DFT results

rhombohedral AlCdSbTe (R3m, No. 160) by r²SCAN+rVV10 and r²SCAN (remark: signs depend on the cell's orientation) → piezoelectric stress constant (e<sub>15</sub>) 0.02 C/m2, piezoelectric stress constant (e<sub>22</sub>) 0.00 C/m2, piezoelectric stress constant (e<sub>31</sub>) 0.01 C/m2, piezoelectric stress constant (e<sub>33</sub>) 0.10 C/m2
hexagonal RbFeH<sub>2</sub>P<sub>2</sub>O<sub>6</sub> (P6<sub>3</sub>mc, No. 186) by r²SCAN+U and HSE06 (remark: signs depend on the cell's orientation) → piezoelectric stress constant (e<sub>15</sub>) 0.16 C/m2, piezoelectric stress constant (e<sub>31</sub>) 0.01 C/m2, piezoelectric stress constant (e<sub>33</sub>) 0.28 C/m2
triclinic Ti<sub>2</sub>VO<sub>7</sub>P (P1, No. 1) by r²SCAN+U and HSE06 (remark: signs depend on the cell's orientation) → piezoelectric stress constant (e<sub>11</sub>) 0.07 C/m2, piezoelectric stress constant (e<sub>12</sub>) -0.16 C/m2, piezoelectric stress constant (e<sub>13</sub>) 0.08 C/m2, piezoelectric stress constant (e<sub>14</sub>) -0.23 C/m2, piezoelectric stress constant (e<sub>15</sub>) 0.41 C/m2, piezoelectric stress constant (e<sub>16</sub>) 0.34 C/m2
CdGaSbS (R3m) by r²SCAN+rVV10 and r²SCAN (remark: signs depend on the cell's orientation) → piezoelectric stress constant (e<sub>15</sub>) 0.01 C/m2, piezoelectric stress constant (e<sub>22</sub>) 0.00 C/m2, piezoelectric stress constant (e<sub>31</sub>) -0.08 C/m2, piezoelectric stress constant (e<sub>33</sub>) -0.23 C/m2
orthorhombic RbOH (Cmc2<sub>1</sub>, No. 36) by r2SCAN (remark: signs depend on the cell's orientation) → piezoelectric stress constant (e<sub>15</sub>) -0.10 C/m2, piezoelectric stress constant (e<sub>24</sub>) -0.04 C/m2, piezoelectric stress constant (e<sub>31</sub>) 0.05 C/m2, piezoelectric stress constant (e<sub>32</sub>) 0.21 C/m2, piezoelectric stress constant (e<sub>33</sub>) -0.11 C/m2
monoclinic ordered AgGaTe<sub>0.5</sub>S<sub>1.5</sub> (C2, No. 5) by r2SCAN (remark: signs depend on the cell's orientation) → piezoelectric stress constant (e<sub>14</sub>) -0.10 C/m2, piezoelectric stress constant (e<sub>16</sub>) -0.20 C/m2, piezoelectric stress constant (e<sub>21</sub>) -0.32 C/m2, piezoelectric stress constant (e<sub>22</sub>) -0.08 C/m2, piezoelectric stress constant (e<sub>23</sub>) 0.16 C/m2, piezoelectric stress constant (e<sub>25</sub>) 0.11 C/m2
monoclinic In<sub>4</sub>MnZnS<sub>8</sub> (Cm, No. 8) by r²SCAN+rVV10 and PBEsol+U (remark: signs depend on the cell's orientation) → piezoelectric stress constant (e<sub>11</sub>) -0.44 C/m2, piezoelectric stress constant (e<sub>12</sub>) -0.12 C/m2, piezoelectric stress constant (e<sub>13</sub>) -0.12 C/m2, piezoelectric stress constant (e<sub>15</sub>) -0.02 C/m2, piezoelectric stress constant (e<sub>24</sub>) -0.04 C/m2, piezoelectric stress constant (e<sub>26</sub>) 0.01 C/m2
monoclinic Cu<sub>2</sub>SiS<sub>3</sub> (Cc, No. 9) by r2SCAN (remark: signs depend on the cell's orientation) → piezoelectric stress constant (e<sub>31</sub>) -0.07 C/m2, piezoelectric stress constant (e<sub>32</sub>) -0.02 C/m2, piezoelectric stress constant (e<sub>33</sub>) -0.12 C/m2, piezoelectric stress constant (e<sub>35</sub>) -0.02 C/m2
Ag4TiTe4 (I-42m) by r²SCAN+rVV10 and r²SCAN (remark: signs depend on the cell's orientation) → piezoelectric stress constant (e<sub>14</sub>) -0.21 C/m2, piezoelectric stress constant (e<sub>36</sub>) -0.10 C/m2
monoclinic GaAl<sub>2</sub>P<sub>3</sub>O<sub>12</sub> (C2, No. 5) by r2SCAN (remark: signs depend on the cell's orientation) → piezoelectric stress constant (e<sub>14</sub>) 0.10 C/m2, piezoelectric stress constant (e<sub>16</sub>) 0.21 C/m2, piezoelectric stress constant (e<sub>21</sub>) 0.18 C/m2, piezoelectric stress constant (e<sub>22</sub>) -0.15 C/m2, piezoelectric stress constant (e<sub>23</sub>) -0.03 C/m2, piezoelectric stress constant (e<sub>25</sub>) -0.02 C/m2
MnC6N2H4Br2 (P21, No. 4) by r²SCAN+rVV10 and HSE06 (remark: signs depend on the cell's orientation) → piezoelectric stress constant (e<sub>34</sub>) 0.05 C/m2, piezoelectric stress constant (e<sub>36</sub>) -0.01 C/m2
tetragonal GaCuGeTe<sub>4</sub> (I-4, No. 82) by r²SCAN+rVV10 and r²SCAN (remark: signs depend on the cell's orientation) → piezoelectric stress constant (e<sub>14</sub>) -0.04 C/m2, piezoelectric stress constant (e<sub>15</sub>) 0.17 C/m2, piezoelectric stress constant (e<sub>31</sub>) 0.12 C/m2, piezoelectric stress constant (e<sub>36</sub>) -0.11 C/m2
HgZn2Se3 (Cc) by r²SCAN+rVV10 and r²SCAN (remark: signs depend on the cell's orientation) → piezoelectric stress constant (e<sub>31</sub>) -0.09 C/m2, piezoelectric stress constant (e<sub>32</sub>) -0.06 C/m2, piezoelectric stress constant (e<sub>33</sub>) 0.25 C/m2, piezoelectric stress constant (e<sub>35</sub>) 0.01 C/m2
tetragonal GaIr<sub>2</sub>Nb<sub>2</sub>Sb (I-42d, No. 122) by r2SCAN (remark: signs depend on the cell's orientation) → piezoelectric stress constant (e<sub>14</sub>) 0.52 C/m2, piezoelectric stress constant (e<sub>36</sub>) 0.55 C/m2
tetragonal ordered Mg<sub>0.5</sub>Hg<sub>0.5</sub>SiP<sub>2</sub> (I-4, No. 82) by r2SCAN (remark: signs depend on the cell's orientation) → piezoelectric stress constant (e<sub>14</sub>) 0.20 C/m2, piezoelectric stress constant (e<sub>15</sub>) 0.05 C/m2, piezoelectric stress constant (e<sub>31</sub>) 0.09 C/m2, piezoelectric stress constant (e<sub>36</sub>) 0.00 C/m2
MnP4 (Cc) by r2SCAN (remark: signs depend on the cell's orientation) → piezoelectric stress constant (e<sub>11</sub>) -0.07 C/m2, piezoelectric stress constant (e<sub>12</sub>) 0.01 C/m2, piezoelectric stress constant (e<sub>13</sub>) -0.03 C/m2, piezoelectric stress constant (e<sub>15</sub>) 0.00 C/m2, piezoelectric stress constant (e<sub>24</sub>) 0.02 C/m2, piezoelectric stress constant (e<sub>26</sub>) 0.03 C/m2
monoclinic V<sub>2</sub>ScO<sub>6</sub> (Cm, No. 8) by r²SCAN+U and HSE06 (remark: signs depend on the cell's orientation) → piezoelectric stress constant (e<sub>31</sub>) 0.63 C/m2, piezoelectric stress constant (e<sub>32</sub>) 1.17 C/m2, piezoelectric stress constant (e<sub>33</sub>) -0.12 C/m2, piezoelectric stress constant (e<sub>35</sub>) 0.17 C/m2
6H-SiC (P6<sub>3</sub>mc, No. 186) by r2SCAN (remark: signs depend on the cell's orientation) → piezoelectric stress constant (e<sub>15</sub>) -0.02 C/m2, piezoelectric stress constant (e<sub>31</sub>) 0.01 C/m2, piezoelectric stress constant (e<sub>33</sub>) -0.05 C/m2 [expt.: piezoelectric coefficient e15 0.08 C/m² (6H, 300 K), piezoelectric coefficient e33 0.2 C/m² (6H, 300 K)]
triclinic AlGaZnTe<sub>3</sub>Se (P1, No. 1) by r²SCAN+rVV10 and r²SCAN (remark: signs depend on the cell's orientation) → piezoelectric stress constant (e<sub>11</sub>) -0.01 C/m2, piezoelectric stress constant (e<sub>12</sub>) 0.01 C/m2, piezoelectric stress constant (e<sub>13</sub>) 0.01 C/m2, piezoelectric stress constant (e<sub>14</sub>) -0.05 C/m2, piezoelectric stress constant (e<sub>15</sub>) -0.05 C/m2, piezoelectric stress constant (e<sub>16</sub>) 0.00 C/m2
C4H4Li2O6 (C2221) by r²SCAN+rVV10 and r²SCAN (remark: signs depend on the cell's orientation) → piezoelectric stress constant (e<sub>14</sub>) 0.09 C/m2, piezoelectric stress constant (e<sub>25</sub>) -0.05 C/m2, piezoelectric stress constant (e<sub>36</sub>) -0.04 C/m2
hexagonal AlCa<sub>3</sub>Na<sub>3</sub>Sb<sub>4</sub> (P6<sub>3</sub>mc, No. 186) by r²SCAN+rVV10 and r²SCAN (remark: signs depend on the cell's orientation) → piezoelectric stress constant (e<sub>15</sub>) 0.02 C/m2, piezoelectric stress constant (e<sub>31</sub>) 0.26 C/m2, piezoelectric stress constant (e<sub>33</sub>) -0.59 C/m2
rhombohedral BeZn<sub>3</sub>S<sub>4</sub> (R3m, No. 160) by r2SCAN (remark: signs depend on the cell's orientation) → piezoelectric stress constant (e<sub>15</sub>) 0.02 C/m2, piezoelectric stress constant (e<sub>22</sub>) 0.03 C/m2, piezoelectric stress constant (e<sub>31</sub>) 0.06 C/m2, piezoelectric stress constant (e<sub>33</sub>) -0.10 C/m2
rhombohedral Bi<sub>2</sub>TeS<sub>2</sub> (R3m, No. 160) by r²SCAN+rVV10 and r²SCAN (remark: signs depend on the cell's orientation) → piezoelectric stress constant (e<sub>15</sub>) -0.43 C/m2, piezoelectric stress constant (e<sub>22</sub>) 0.39 C/m2, piezoelectric stress constant (e<sub>31</sub>) -0.27 C/m2, piezoelectric stress constant (e<sub>33</sub>) -0.60 C/m2
tetragonal AlZn<sub>2</sub>AgSe<sub>4</sub> (I-42m, No. 121) by r2SCAN (remark: signs depend on the cell's orientation) → piezoelectric stress constant (e<sub>14</sub>) -0.10 C/m2, piezoelectric stress constant (e<sub>36</sub>) -0.01 C/m2